- Zr-substituted InAs (F-43m, 3.12% Zr occupancy on the In site, 5.6×10²⁰ cm⁻³), periodic array of neutral dopants, at the undoped r2SCAN+rVV10 lattice, a competing form, site symmetry -43m: DFT-r2SCAN (remark: not checked against measurements) energy relative to the preferred form with site symmetry 222 0.05 eV, average distance from Zr to its nearest neighbors 2.623 Å, Zr offset from the regular lattice position 0.00 Å, magnetic moment per dopant atom 0.91 μ_B